Computed values

Au4InGaSn2 (Imma) was studied in r2SCAN meta-GGA, where its electrons per atom (filled shells, Sn 5p) equals 2.4 and its band centre from the Fermi level (filled shells, Sn 5p) equals -3.56 eV. NASICON-type CuTi2(PO4)3 was studied in r2SCAN meta-GGA, where its electrons per atom (filled shells, Cu 3d) equals 9.8, its band centre from the valence band top (filled shells, Cu 3d) equals -0.41 eV, its electrons per atom (filled shells, Ti 3d) equals 1.9, its band centre from the valence band top (filled shells, Ti 3d) equals -6.38 eV, its electrons per atom (filled shells, P 3p) equals 1.0 and its band centre from the valence band top (filled shells, P 3p) equals -7.76 eV. intermetallic Zr12In3Ga (P4/mmm, tetragonal) was studied in r2SCAN meta-GGA, where its electrons per atom (filled shells, Ga 4s) equals 1.1, its band centre from the Fermi level (filled shells, Ga 4s) equals -6.74 eV, its electrons per atom (filled shells, Ga 4p) equals 2.5 and its band centre from the Fermi level (filled shells, Ga 4p) equals -2.33 eV. Zr2TiNiPd3As4 (Pm) was studied in r2SCAN meta-GGA, where its electrons per atom (filled shells, Pd 4d) equals 9.2, its band centre from the Fermi level (filled shells, Pd 4d) equals -3.76 eV, its electrons per atom (filled shells, As 4s) equals 1.6, its band centre from the Fermi level (filled shells, As 4s) equals -12.12 eV, its electrons per atom (filled shells, As 4p) equals 3.8 and its band centre from the Fermi level (filled shells, As 4p) equals -4.19 eV.